Calculated properties

PBEsol gives Zn3InO4 (I-42m) a computed energy band gap of 0.00 eV.
MACE-MPA-0 (machine-learned potential) gives NaKPdC2 (P3m1) a lowest optical phonon frequency at Γ (imaginary shown as negative) of 64.89 cm-1.
r2SCAN predicts that orthorhombic Hg1 S2 Zn1 (Pna2₁) (-1% biaxial strain in the (001) plane) has a lowest optical phonon frequency at Γ (imaginary shown as negative) of 29.35 cm-1.
PBEsol predicts that trigonal Al1 Ga3 N4 (P3m1) (+1.2% biaxial strain in the (0001) plane) has an E_strain of 4.140 meV atom⁻¹ and a mean in-plane stress σ∥ (positive = tensile) of 4.985 GPa.
vdW-DF3-opt2 gives cubic Co1 Fe1 Ga1 Ti1 (F4̄3m) (remark: without LO-TO splitting) a highest phonon wavenumber at q = 0 (without LO–TO splitting) of 276 cm-1.
PBEsol gives Nb3Ti3Ge2Si (P-62m) (remark: doubtful) a bulk resistivity at room temperature of 111.0 μΩ-cm.
r2SCAN predicts that MgBe2F6 (P-31m) (remark: without LO-TO splitting) has a highest phonon wavenumber at q = 0 (without LO–TO splitting) of 637 cm-1.
r2SCAN gives CaAuZn2Sn (I4mm) a ρ0λ along c of 11.21 10⁻¹⁶ Ω m².
HSE06 predicts that cubic F1 Ge1 N1 Sn1 Sr6 (F4̄3m) has a lowest optical phonon frequency at Γ (imaginary shown as negative) of -36.65 cm-1.
rVV10 gives ZrSHCl (R3m) (+2.4% uniaxial strain along [1-100], other dimensions held) an E_strain of 4.837 meV atom⁻¹ and a uniaxial stress (tension positive) of 3.622 GPa.
HSE12s predicts that tetragonal Ge2 Pd5 Si3 (P4/mmm) has a DOS near EF (about ±0.2 eV) of 0.359 states/eV per atom.
r2SCAN predicts that PbSiGe6 (I-4) (+3% biaxial strain in the (001) plane) has an out-of-plane strain normal to (001) of -2.321 %.
r2SCAN predicts that ZrCu6Al (P4/mmm) has an E_f of -0.06 eV per atom.
PET-OMAD-S (machine-learned potential) predicts that monoclinic As1 Bi3 Pb2 Zn2 (C2) (remark: without LO-TO splitting) has a highest phonon wavenumber at q = 0 (without LO–TO splitting) of 239 cm-1.
r2SCAN-L gives GaAlP2 (P21/m) a mean atomic volume of 20.7 Å^3/atom.
rev-vdW-DF2 predicts that rhombohedral Ba1 Cu1 Ga2 (R3̄m) has a computed energy band gap of 0.00 eV.
r2SCAN predicts that CdGa4P4S (R3m) (remark: doubtful) has a c-axis phonon thermal conductivity κph at T = 300 K of 10.06 W/(m K).
r2SCAN+D3(BJ) predicts that trigonal O8 W2 Zr1 (P3̄m1) has a lowest optical phonon frequency at Γ (imaginary shown as negative) of 27.76 cm-1.
PET-OMat-S (machine-learned potential) gives trigonal Hf1 N4 Ta1 Zr2 (P3m1) a polycrystalline shear modulus in the Voigt-Reuss-Hill approximation of 146.0 GPa, a VRH-averaged elastic modulus E of 369.5 GPa, an elastic tensor component C11 of 484.2 GPa, an elastic tensor component C12 of 150.3 GPa, an elastic tensor component C13 of 148.5 GPa and an elastic tensor component C33 of 497.7 GPa.
r2SCAN predicts that hexagonal Cu3 In1 Pd2 (P6̄2m) has a DOS near EF (about ±0.2 eV) of 0.350 states/eV per atom, an intraband plasma frequency ωp (isotropic average) of 7.248 eV, an ωp (basal plane) of 7.142 eV, a Drude plasma energy ħω_p along the c axis of 7.456 eV, a bulk resistivity × MFP, directional mean of 8.704 10⁻¹⁶ Ω m² and a bulk resistivity × MFP, basal plane of 9.027 10⁻¹⁶ Ω m².
r2SCAN+rVV10 predicts that rhombohedral Al1 Pt1 Sr2 (R3m) has a mean atomic volume of 33.5 Å^3/atom.
r2SCAN gives orthorhombic Al4 Rh3 Ru1 (Pmmm) a DOS near EF (about ±0.2 eV) of 0.162 states/eV per atom.
HSE06 gives Pb3ZnSTe2Se (Pm) (-1.2% uniaxial strain along [001]) a computed energy band gap of 1.21 eV.
PBEsol gives orthorhombic La2 Pd3 (Immm) a K0 of 97 GPa.